The (0001) surface of SbSi2As9Te3Se3 (R3) was studied in r²SCAN, where its surface energy equals 0.03 J/m².
the orthorhombic CaNiSi2(111) surface (Cmcm) (no spin) was studied in r²SCAN, where its surface energy equals 1.27 J/m².